1. cubic ruthenium diselenide: r²SCAN + SOC valence spin splitting 0.00 meV, valence spin splitting coefficient α 0.00 eV Å, conduction spin splitting 0.00 meV, conduction spin splitting coefficient α 0.00 eV Å
2. C3H5BrCuN3S (P2_1/c): r²SCAN + SOC valence spin splitting 0.00 meV, valence spin splitting coefficient α 0.00 eV Å, conduction spin splitting 0.00 meV, conduction spin splitting coefficient α 0.00 eV Å
3. C14H14O2S (Pc): r²SCAN + SOC valence spin splitting 0.00 meV, conduction spin splitting 0.00 meV
4. RbK5H6 (C2/m): r²SCAN + SOC valence spin splitting 0.00 meV, valence spin splitting coefficient α 0.00 eV Å, conduction spin splitting 0.00 meV, conduction spin splitting coefficient α 0.00 eV Å